r²SCAN+rVV10 predicts that the reaction Ge-O + HF → Ge-F + H-O of one molecule with one Ge-O bond in vitreous GeO₂ (reaction product at one 1.73 Å bond chosen for a low-energy saddle point, where the attacked Ge had 4 O neighbours and the leaving O had 2 Ge, its other bond lying at 130° to this one) (remark: a learned potential made the glass; other bonds change too; the attacked bond doesn't fully break) has a net Bader charge of the germanium atom under attack of 2.52 e, a net Bader charge on the departing O of -1.31 e, a Bader charge on the F atom of the molecule of -0.78 e and a Bader charge q(H) of the transferred atom of 0.70 e.
r²SCAN+rVV10 gives the reaction Ge-S + H2O → Ge-OH + H-S of one molecule with one Ge-S bond in vitreous GeS₂ (one typical site, d(Ge–S) = 2.26 Å, ∠Ge–S–Ge = 82°, attacked Ge coordination 4 S, leaving S coordination 2 Ge, molecule not yet present) (remark: a learned potential made the glass) a net Bader charge of the germanium atom under attack of 1.39 e and a net Bader charge on the departing S of -0.71 e.